Calculated properties

## RhRu in Pm-3m, No. 221
LDA results
remark: doubtful
net magnetic moment μ: 0.00 μB per atom

## CoNiBe2 in Fm-3m, No. 225
MACE-MPA-0 (machine-learned potential) results
remark: without LO-TO splitting
highest optical phonon frequency at Γ: 444 cm^-1

## zirconium(IV) sulfide, freestanding sheet, in-plane strain: +1.5%, biaxial
HSE06@PBE results
EA: 5.45 eV

## Cr2Mo5WN8 in Cm, No. 8
PBEsol results
calculated energy band gap: 0.00 eV

## NbSi2C3 in P3m1
SevenNet-0 (machine-learned potential) results
bulk modulus B0: 195 GPa

## AlGa3As4 in Cm, No. 8, -0.5% (001) biaxial strain
GFN1-xTB (tight binding) results
energy relative to the unstrained structure: 0.329 meV atom⁻¹
avg. in-plane stress (+ = tension): -0.471 GPa

## InGa2P2As in Imm2, No. 44, -2.4% [100] uniaxial strain
GFN1-xTB (tight binding) results
energy relative to the unstrained structure: 4.035 meV atom⁻¹
uniaxial stress (tension positive): -2.307 GPa

## SnSb2Te4, freestanding sheet
PBEsol results
lattice parameter along the a axis: 4.279 Å
average nearest-neighbor distance ⟨dNN⟩: 3.032 Å
thickness t measured between outermost atomic centres: 11.00 Å

## Cd3ZnS4 in Cm, No. 8
PBE0@PBE results
calculated energy band gap: 3.01 eV

## WHfLi2O6 in R3, No. 146, +2.4% [0001] uniaxial strain
PBE results
remark: doubtful
CBM effective mass: 1.32 m_e

## AlBNP in P3m1, No. 156
PBEsol results
remark: without LO-TO splitting
highest optical phonon frequency at Γ: 853 cm^-1

## cubic KCdF3 in Pm-3m, at 12 GPa
GLLB-SC results
CBM effective mass: 0.52 m_e

## AlGaSb2 in P3m1, No. 156
RPBE results
remark: without LO-TO splitting
highest optical phonon frequency at Γ: 312 cm^-1

## SiSn in P-3m1, No. 164
GFN1-xTB (tight binding) results
bulk modulus B0: 56 GPa

## germanium(II) oxide in P4/nmm, No. 129, at p = 0.5 GPa
HSEsol results
calculated energy band gap: 1.36 eV

## TeSe2 in P43212, No. 96, +1% (110) biaxial strain
PET-OMAD-S (machine-learned potential) results
volume per atom: 29.4 Å³/atom